Simulation summary

According to HSE06, substitutional fluorine on the oxygen site (F_O) in cubic NbO [Pm-3m] (substitution level 1/12) has a substitution energy E_sub of 1.99 eV. According to HSE06, substitutional manganese on the indium site (Mn_In) in cubic Ni3In [Pm-3m] (substitution level 1/8) (remark: doubtful: it includes the strain energy of another functional's geometry) has a substitution energy E_sub of -0.26 eV. At the vdW-DF-cx level, substitutional gold on the nickel site (Au_Ni) in rhombohedral CoNi2Al4 [R-3m] (substitution level 1/8) (remark: doubtful: it includes the strain energy of another functional's geometry) shows a substitution energy E_sub of 0.86 eV. At the vdW-DF2 level, substitutional antimony on the tantalum site (Sb_Ta) (site 4 of 4) in a sheet of Ta4WSe10 (substitution level 1/8) (remark: doubtful: it includes the strain energy of another functional's geometry) shows a substitution energy E_sub of 2.77 eV. At the PET-OMat-S+D3(BJ) (machine-learned potential) level, substitutional bismuth on the tellurium site (Bi_Te) in orthorhombic ordered ZnSe0.75Te0.25 [Pmm2] (substitution level 1/4) shows a substitution energy E_sub of 1.52 eV. At the SevenNet-l3i5 (machine-learned potential) level, substitutional cobalt on the nickel site (Co_Ni) in tetragonal La2Ni2Ga [P4/mbm] (substitution level 1/12) shows a substitution energy E_sub of 0.62 eV. According to r²SCAN, substitutional zinc on the vanadium site (Zn_V) in scheelite-type ScVO4 [I41/a] (substitution level 1/4) has a substitution energy E_sub of 9.30 eV. According to PBEsol, I substituting for S (site 1 of 2) in Sc8P3S4O [R-3m] (1 in 8) has a substitution energy E_sub of 1.84 eV. At the MS-PBEl level, substitutional nickel on the germanium site (Ni_Ge) (site 1 of 2) in tetragonal Y8Ge5Te [I-4] (substitution level 1/10) (remark: doubtful: it includes the strain energy of another functional's geometry) shows a substitution energy E_sub of 1.68 eV. According to HSE06, substitutional ruthenium on the indium site (Ru_In) (next to 4 P) in orthorhombic In4NP3 [Amm2] (substitution level 1/16) (remark: doubtful: it includes the strain energy of another functional's geometry) has a substitution energy E_sub of 0.36 eV. According to r²SCAN+SOC, Zn substituting for Au in LiAuP2 [Cc] (1 in 10) (remark: doubtful: it includes the strain energy of another functional's geometry) has a substitution energy E_sub of 0.80 eV. According to PBEsol, substitutional silver on the cadmium site (Ag_Cd) in rhombohedral CdAlSbTe [R3m] (substitution level 1/7) (remark: doubtful) has a substitution energy E_sub of 1.03 eV. According to MS0, substitutional cadmium on the indium site (Cd_In) (site 1 of 3) in monoclinic ordered In0.375Ga0.625As [Pm] (substitution level 1/6) (remark: doubtful: it includes the strain energy of another functional's geometry) has a substitution energy E_sub of 0.85 eV. At the LDA level, substitutional bismuth on the zirconium site (Bi_Zr) in rhombohedral Y5Zr3N8 [R-3m] (substitution level 1/6) (remark: doubtful: it includes the strain energy of another functional's geometry) shows a substitution energy E_sub of 6.73 eV. At the HSE06+D3(BJ) level, substitutional arsenic on the selenium site (As_Se) in orthorhombic TaW3S6Se2 [Pmm2] (substitution level 1/4) (remark: doubtful: it includes the strain energy of another functional's geometry) shows a substitution energy E_sub of 1.85 eV. At the HSE06 level, substitutional gallium on the silicon site (Ga_Si) in orthorhombic RuNi3Si8 [Fmmm] (substitution level 1/16) (remark: doubtful: it includes the strain energy of another functional's geometry) shows a substitution energy E_sub of 0.19 eV. According to TM, substitutional chromium on the niobium site (Cr_Nb) in tetragonal NbW7 [P4/mmm] (substitution level 1/4) (remark: doubtful: it includes the strain energy of another functional's geometry) has a substitution energy E_sub of 0.80 eV. At the HSE06 level, substitutional cadmium on the gallium site (Cd_Ga) in cubic Rh7Ga [Fm-3m] (substitution level 1/4) shows a substitution energy E_sub of 1.92 eV. According to LDA, substitutional tin on the gallium site (Sn_Ga) in monoclinic CuGaW2O8 [C2/c] (substitution level 1/4) (remark: doubtful: it includes the strain energy of another functional's geometry) has a substitution energy E_sub of 1.76 eV. At the PBEsol+D3(BJ) level, Au substituting for Ag in KAgF6 [R-3m] (1 in 4) (remark: doubtful: it includes the strain energy of another functional's geometry) shows a substitution energy E_sub of -1.29 eV. At the SOGGA11 level, substitutional tellurium on the selenium site (Te_Se) (site 3 of 4) in rhombohedral ordered In0.75Ga0.25Se [R3m] (substitution level 1/16) (remark: doubtful: it includes the strain energy of another functional's geometry) shows a substitution energy E_sub of 0.13 eV. At the PET-OMat-S (machine-learned potential) level, substitutional scandium on the tantalum site (Sc_Ta) in Ta2GaC MAX phase (substitution level 1/16) shows a substitution energy E_sub of -0.62 eV. At the MACE-MPA-0+D3(BJ) (machine-learned potential) level, substitutional gallium on the zinc site (Ga_Zn) in tetragonal AgZn2AlS4 [I-42m] (substitution level 1/8) shows a substitution energy E_sub of 0.56 eV. At the r²SCAN level, substitutional antimony on the bismuth site (Sb_Bi) in triclinic CoBiAsO5 [P-1] (substitution level 1/4) shows a substitution energy E_sub of -0.02 eV.